Calculated properties

According to rev-vdW-DF2, the band of the antisymmetric Ge-H stretch of GeH3 bonded to Ge (mixed with the antisymmetric Ge-H stretch of GeH3 bonded to Si; 2 modes per cell) at the reacting site after the step Ge2H6(g) → GeH3* + GeH3* (at neighbouring atoms of two dimers in one row (bare Si and bare Ge)) on (001) face of silicon (2×1 structure, rest of the surface covered with H) (2.4 nm² cell) (remark: the product may have lower forms) has a harmonic vibrational frequency (intensity-weighted average) of 2061 1/cm.
At the GGA-PBEsol level, the band of the C-H stretch of CH bonded to two C (5 modes per cell) at the reacting site after the step O-H* + SiPh(OMe)3 → O-SiPh(OMe)2* + MeOH on amorphous SiO2 surface with 4.1 OH groups per nm² (1.5 nm² cell) (remark: such values missed their lab check in r2SCAN+rVV10; one small patch, and a learned potential made the glass; the product may have lower forms) shows a harmonic vibrational frequency (intensity-weighted average) of 3091 1/cm.
According to HSE06 at r2SCAN's lattice, Mg on Al's site next to interstitial H in α-Al2O3 [R-3c] (charge +2, C1 symmetry, local vibrational mode: the 2nd highest of 3, a bend or wag of H across its bond to O) has a harmonic wavenumber of 1262 1/cm.
At the rev-vdW-DF2 level, the band of the N-H stretch of hydrogen-bonded NH2 bonded to two Si (the higher in wavenumber of 2 such; one mode per cell) at the reacting site before the step N-MoF5* + N2H4 → N-MoF4(NHNH2)* + HF (earlier: MoF6 binds at N-H and loses F as HF; one surface proton had also moved) on β-Si3N4(0001) with 6.0 NH2 and 6.0 NH per nm² (1.5 nm² cell) (remark: such values missed their lab check in r2SCAN+rVV10) shows a harmonic wavenumber of 2880 1/cm.
At the rev-vdW-DF2 level, the band of the symmetric N-C stretch of CH3 bonded to N (mixed with the rock of CH3 bonded to N; one mode per cell) at the reacting site after the step O-H* + SiMe2(NMe2)2 → O-SiMe2(NMe2)* + HNMe2 on (-111) facet of monoclinic HfO2 hydroxylated to 2.3 terminal and 2.3 bridging OH sites per nm² (1.3 nm² cell) (remark: such values missed their lab check in r2SCAN+rVV10; the product may have lower forms) shows a harmonic wavenumber of 885 1/cm.